formula & system & theory & remark & result \\
\hline
amorphous SiO2 structure of typical density obtained via bond-switching moves & reaction Si-O + HCl → Si-Cl + H-O of one molecule with one Si-O bond, at one 1.62 Å bond picked as typical, with the attacked Si bonded to 4 O, and the leaving O to 2 Si at an angle of 156° to the bond & transition-state theory on r2SCAN+rVV10 & not checked against measurements; the glass is a bond-switching model; the attacked bond doesn't fully break; no tunnelling or back reaction & log₁₀(k0/s⁻¹) at 25 °C, with the zero-point term absorbed into the prefactor k0 10.6; lg k at 400 °C (rate constant k in s⁻¹, reactant molecule already beside the bond) -4.7; lg r at 400 °C (reaction frequency r per bond in s⁻¹, gas uptake equilibrated at 1 bar) -8.3; log₁₀(k0/s⁻¹) at 400 °C, with the zero-point term absorbed into the prefactor k0 11.2; lg k at 900 °C (rate constant k in s⁻¹, reactant molecule already beside the bond) 2.3; lg r at 900 °C (reaction frequency r per bond in s⁻¹, gas uptake equilibrated at 1 bar) -2.3 \\
Si28B6P4O75 model of BPSG with three B and two P for every 14 Si & reaction Si-O + H2S → Si-SH + H-O of one molecule with one Si-O bond, at one 1.61 Å bond picked as typical, with the attacked Si bonded to 4 O, and the leaving O to 2 Si at an angle of 150° to the bond & transition-state theory on r2SCAN+rVV10 & not checked against measurements; the glass is a bond-switching model; no tunnelling or back reaction & log₁₀(k0/s⁻¹) at 900 °C, with the zero-point term absorbed into the prefactor k0 11.1 \\